Calculated properties

Ir3InB (R-3m)
functional: DFT-r2SCAN
electronic density of states near the Fermi level (within about 0.2 eV): 0.555 states/eV per atom

NbPd2Au (R-3m)
functional: LAK
electronic density of states near the Fermi level (within about 0.2 eV): 0.684 states/eV per atom
average electron speed at the Fermi level: 5.566 10⁵ m/s

Sr6Pt2Au (P-31m), -2.4% biaxial strain parallel to (0001)
functional: MS-PBEl
remark: doubtful: the k-mesh, or the interpolation on it, may be too coarse
electronic density of states near the Fermi level (within about 0.2 eV): 0.513 states/eV per atom

Ba2Ag4Sn3P (P-4m2), +4.5% shear strain between [110] and [001]
functional: DFT-r2SCAN
electronic density of states near the Fermi level (within about 0.2 eV): 0.432 states/eV per atom
strain energy per atom: 3.183 meV per atom
stress in shear: 0.936 GPa

TiAl3-type Pd3In, uniaxial ε_[100] = +3%, ε⊥ = 0
functional: DFT-r2SCAN
electronic density of states near the Fermi level (within about 0.2 eV): 0.380 states/eV per atom
average electron speed at the Fermi level: 6.869 10⁵ m/s
strain energy per atom: 8.822 meV per atom
uniaxial stress (+ tensile, − compressive): 5.695 GPa

WV2S4Se2 (P-6m2), lattice parameters set to WTa2S4Se2 values
functional: HSE06+D3(BJ)
electronic density of states near the Fermi level (within about 0.2 eV): 0.070 states/eV per atom
spin polarization near the Fermi level: 33.08 %
maximum spin magnetic moment on a single atom: 1.256 μB

Sc6LuGaO (F-43m)
functional: DFT (LDA)
electronic density of states near the Fermi level (within about 0.2 eV): 0.956 states/eV per atom

Sc2Rh6B (Fm-3m)
functional: DFT-PBEsol
electronic density of states near the Fermi level (within about 0.2 eV): 0.607 states/eV per atom

Pt5CuSi (P4/mmm), lattice parameters set to Pt5AgSi values
functional: DFT (LDA)
electronic density of states near the Fermi level (within about 0.2 eV): 0.823 states/eV per atom

Hg4PbTe5 (R-3m)
functional: r2SCAN+SOC
remark: doubtful
electronic density of states near the Fermi level (within about 0.2 eV): 0.430 states/eV per atom

alpha-tin monoxide (P4/nmm), uniaxial strain ∥ [110]: -1.2%
functional: LDA+SOC
electronic density of states near the Fermi level (within about 0.2 eV): 0.054 states/eV per atom

YCuGa (C2/m)
functional: AM05
electronic density of states near the Fermi level (within about 0.2 eV): 0.521 states/eV per atom